Computed values

| Formula | Symmetry | Case | Method | Remark | Surface energy [J/m2] |
|---|---|---|---|---|---|
| rucklidgeite (Bi2PbTe4) | R-3m, no. 166 | (0001) facet | r²SCAN+rVV10 | - | 0.1 |
| Nb12Si11B | Amm2, no. 38 | (2 3 1) facet | PBEsol | - | 1.7 |
| Zr2NbGe2 | P4/mbm | (211) surface | r2SCAN | - | 1.9 |
| TaInO3 | C2/m, no. 12 | (0 0 1) facet | r2SCAN | may be polar | 0.7 |
| CoSmGe2 | Cmcm, no. 63 | (1 3 0) facet, nonmagnetic calculation | r2SCAN | - | 1.4 |
| In3Ca2Sr2Na3O10 | C2/m, no. 12 | (1 3 1) facet | r2SCAN | - | 0.9 |
| Os10Ta3Zr2Sc5 | C2/m, no. 12 | (1 0 -1) facet | r2SCAN | - | 3.0 |
| N3H12NaSn4F12 | P1, no. 1 | (1 1 -1) facet | r2SCAN | - | 0.1 |
| BiAlB2O6 | R-3, no. 148 | (10-14) facet | r2SCAN | - | 0.6 |
| ScZr3C3Br2 | P21/m | (001) surface | r2SCAN | - | 0.0 |
| Pa3LuN4 | P4/nmm, no. 129 | (1 1 1) facet | r2SCAN | - | 1.8 |
| K2Hg | P63/mmc | (11-23) surface | r²SCAN+rVV10 | - | 0.1 |